Simulation summary

r²SCAN gives ZrRu$_4$Si$_3$ [P4/mmm] a bulk resistivity at room temperature of 30.7 uOhm cm. r²SCAN gives MgZrRuRh [F$\bar{4}$3m] a bulk resistivity at room temperature of 10.0 uOhm cm. r²SCAN gives Ta2MoAlN2 [P4/nmm] a bulk resistivity at room temperature of 24.6 uOhm cm. r²SCAN gives HfTiPdCu [P4mm] a bulk resistivity at room temperature of 20.8 uOhm cm. r²SCAN predicts that CaPdAgGa [R3m] (in the CaPdCuGa lattice) has a bulk resistivity at room temperature of 32.2 uOhm cm. GGA-PBEsol predicts that LaC [I4/mmm] has a bulk resistivity at room temperature of 15.2 uOhm cm. GGA-PBEsol gives BaCd$_5$ [P6/mmm] (in the BaAg$_5$ lattice) a bulk resistivity at room temperature of 15.5 uOhm cm. GGA-PBEsol predicts that TaTi$_3$C$_2$N$_2$ [P$\bar{6}$m2] has a bulk resistivity at room temperature of 31.9 uOhm cm.